DFT results

formula, system, functional, remark, result
"amorphous multicomponent oxide with In, Ga and Zn cations in a mole ratio of 3:1:2", "Zn atom (bonded to 5 O; 3.73 Å from the defect) at an O vacancy (charge 0; the missing O was bonded to 2 In, 1 Ga and 1 Zn; nearest metals In at 1.5 Å, In at 1.7 Å, Ga at 2.3 Å, Zn at 2.9 Å and Ga at 3.4 Å)", r²SCAN, such values missed their lab check; a learned potential made the glass; includes a lasting rearrangement of the glass, ⁶⁷Zn C_Q 14.6 MHz; quadrupolar asymmetry parameter ηQ 0.10
"amorphous multicomponent oxide with In, Ga and Zn cations in a mole ratio of 2:1:2", "Zn atom (bonded to 4 O; 3.95 Å from the defect) at interstitial H (charge -1; as a hydroxyl; nearest metals Zn at 2.3 Å, Zn at 2.4 Å, In at 2.5 Å, In at 2.7 Å and In at 3.3 Å)", LAK on r2SCAN geometries, "such values missed their lab check; a learned potential made the glass; metals trap two of the electrons, and in HSE06 such forms are almost never as stable as charge +1; includes a lasting rearrangement of the glass", ⁶⁷Zn C_Q -20.3 MHz
amorphous InGaZnO4 (cooled at 3 K/ps), "Zn atom (bonded to 4 O at 1.92 to 1.95 Å), defect-free, quenched sample 5", r²SCAN, such values missed their lab check; a learned potential made the glass, ⁶⁷Zn C_Q 12.3 MHz; quadrupolar asymmetry parameter ηQ 0.54
"amorphous multicomponent oxide with In, Ga and Zn cations in a mole ratio of 4:1:1", "Zn atom (bonded to 4 O at 1.96 to 2.08 Å), no defects, quench #3", HSE06 on r2SCAN geometries, "such values missed their lab check; a learned potential made the glass; the sign means little, as η is near 1", ⁶⁷Zn C_Q 13.0 MHz
amorphous In-Ga-Zn oxide (In:Ga:Zn = 1:1:4), "Zn atom (bonded to 4 O at 1.96 to 2.06 Å), defect-free, quenched sample 4", HSE06 on r2SCAN geometries, such values missed their lab check; a learned potential made the glass, ⁶⁷Zn C_Q 23.4 MHz
"amorphous multicomponent oxide with In, Ga and Zn cations in a mole ratio of 5:1:3", "Zn atom (bonded to 4 O at 1.96 to 2.13 Å), no defects, quench #1", HSE06 on r2SCAN geometries, "such values missed their lab check; a learned potential made the glass; the sign means little, as η is near 1", ⁶⁷Zn C_Q 15.9 MHz
amorphous Ga-Zn oxide (Ga:Zn = 1:1), "Zn atom (bonded to 5 O; 3.93 Å from the defect) at an O vacancy (charge +2; the missing O was bonded to 2 Ga and 1 Zn; nearest metals Zn at 2.7 Å, Ga at 2.7 Å, Ga at 3.1 Å, Zn at 3.7 Å and Ga at 3.8 Å)", r²SCAN, such values missed their lab check; a learned potential made the glass, ⁶⁷Zn C_Q -26.7 MHz; quadrupolar asymmetry parameter ηQ 0.36
amorphous Ga-Zn-O with Ga:Zn = 1:5, "Zn atom (bonded to 4 O at 1.93 to 2.06 Å) (the lower in coupling of 2 such), no defects, quench #1", r²SCAN, such values missed their lab check; a learned potential made the glass, ⁶⁷Zn C_Q -14.9 MHz; quadrupolar asymmetry parameter ηQ 0.40
"amorphous multicomponent oxide with In, Ga and Zn cations in a mole ratio of 2:1:1", "Zn atom (bonded to 4 O; 2.69 Å from the defect) at an O vacancy (charge 0; the missing O was bonded to 2 In and 2 Zn; nearest metals In at 1.3 Å, In at 1.8 Å, Zn at 2.3 Å, Zn at 2.7 Å and Ga at 3.5 Å)", HSE06 on r2SCAN geometries, such values missed their lab check; a learned potential made the glass; includes a lasting rearrangement of the glass, ⁶⁷Zn C_Q 33.8 MHz
"amorphous multicomponent oxide with In, Ga and Zn cations in a mole ratio of 1:1:2", "Zn atom (bonded to 4 O; 3.99 Å from the defect) at interstitial H (charge -1; as a hydroxyl; nearest metals Zn at 2.4 Å, Zn at 2.5 Å, In at 2.7 Å, Zn at 2.8 Å and Zn at 3.3 Å)", HSE06 on r2SCAN geometries, "such values missed their lab check; a learned potential made the glass; metals trap two of the electrons, and in HSE06 such forms are almost never as stable as charge +1; includes a lasting rearrangement of the glass", ⁶⁷Zn C_Q 18.7 MHz
amorphous In-Ga-Zn oxide (In:Ga:Zn = 1:3:2), "Zn atom (bonded to 4 O at 1.92 to 2.02 Å), defect-free, quenched sample 1", LAK on r2SCAN geometries, such values missed their lab check; a learned potential made the glass, ⁶⁷Zn C_Q 15.6 MHz
amorphous In-Zn oxide (In:Zn = 1:3), "Zn atom (bonded to 4 O; 3.30 Å from the defect) at interstitial H (charge -1; as a hydroxyl; nearest metals Zn at 2.2 Å, Zn at 2.3 Å, Zn at 2.4 Å, Zn at 2.6 Å and In at 2.8 Å)", LAK on r2SCAN geometries, "such values missed their lab check; a learned potential made the glass; it may ionize in a larger cell; metals trap two of the electrons, and in HSE06 such forms are almost never as stable as charge +1", ⁶⁷Zn C_Q -24.6 MHz
amorphous In-Ga-Zn oxide (In:Ga:Zn = 1:3:6), "Zn atom (bonded to 4 O; 2.81 Å from the defect) at interstitial H (charge -1; as a hydroxyl; nearest metals Ga at 2.3 Å, Zn at 2.4 Å, Zn at 2.7 Å, Zn at 2.8 Å and In at 3.0 Å)", r²SCAN, "such values missed their lab check; a learned potential made the glass; metals trap two of the electrons, and in HSE06 such forms are almost never as stable as charge +1", ⁶⁷Zn C_Q -30.8 MHz; quadrupolar asymmetry parameter ηQ 0.55
amorphous In-Zn-O with In:Zn = 5:1, "Zn atom (bonded to 4 O at 1.87 to 2.08 Å), no defects, quench #2", HSE06 on r2SCAN geometries, "such values missed their lab check; a learned potential made the glass; the sign means little, as η is near 1", ⁶⁷Zn C_Q -24.8 MHz
amorphous Ga-Zn-O with Ga:Zn = 2:1, "Zn atom (bonded to 4 O; 2.45 Å from the defect) at interstitial H (charge +1; as a hydroxyl; nearest metals Ga at 2.4 Å, Zn at 2.5 Å, Ga at 2.7 Å, Ga at 2.8 Å and Zn at 2.8 Å)", r²SCAN, such values missed their lab check; a learned potential made the glass, ⁶⁷Zn C_Q 19.5 MHz; quadrupolar asymmetry parameter ηQ 0.75
"amorphous multicomponent oxide with In, Ga and Zn cations in a mole ratio of 5:1:6", "Zn atom (bonded to 4 O; 3.01 Å from the defect) at an O vacancy holding one H (charge +1; as H on metal; the missing O was bonded to 2 In and 2 Zn; nearest metals Zn at 1.9 Å, In at 2.0 Å, In at 2.2 Å, Zn at 2.4 Å and Zn at 3.0 Å)", HSE06 on r2SCAN geometries, such values missed their lab check; a learned potential made the glass, ⁶⁷Zn C_Q 15.1 MHz